DFT results

LAK on r²SCAN geometries predicts that an In atom (bonded to 4 O; 3.60 Å from the defect) at an O vacancy holding two H (charge 0; as two H on metals; the missing O was bonded to 2 Ga and 1 Zn; nearest metals Zn at 1.8 Å, Ga at 2.0 Å, Ga at 2.2 Å, In at 3.6 Å and Zn at 3.7 Å) in non-crystalline InGaZnO4 formed by cooling at 270 kelvin per picosecond (remark: such values missed their lab check, which had only other elements; a learned potential made the glass; includes a lasting rearrangement of the glass) has a nuclear quadrupole interaction constant C_Q(¹¹⁵In) of 175 MHz.